Simulation summary

Formula; Case; Functional; Remark; Result
Ru(0001) surface with a 1/4 ML p(2×2) oxygen adlayer in hcp hollow sites; "surface Ru atom (bonded to 9 Ru, and to C of the adsorbate; 1.1 Å below the adsorbate-free surface's top heavy atom) beside reacted COS (split into CO (on Ru) and S (on Ru)), at a coverage of 0.99/nm²"; r2SCAN ΔSCF on r2SCAN+rVV10 geometries; "its lab check passed, but had no case like this; other products may be lower"; "binding energy Eb of the ruthenium 3d5/2 level with respect to the Fermi energy after calibration to one experimental line 279.74 eV; Ru 3d5/2 relative binding energy (substrate line set to zero) -0.26 eV; Ru 3d5/2 initial-state shift vs. the substrate line -0.41 eV; final-state contribution to the Ru 3d5/2 core-level shift relative to the substrate peak 0.15 eV"
RuAl(110) (clean surface); "surface Ru atom (bonded to H, 6 Al and 4 Ru, and to Si of the adsorbate; 0.1 Å above the adsorbate-free surface's top heavy atom) beside reacted SiH2 (split into SiH (on Ru) and H (on Ru)), at a coverage of 1.00/nm²"; RPBE ΔSCF on r2SCAN+rVV10 geometries; "its lab check passed, but had no case like this; its calibration, in a metal, may not carry over; other products may be lower"; binding energy Eb of the ruthenium 3d5/2 level with respect to the Fermi energy after calibration to one experimental line 279.07 eV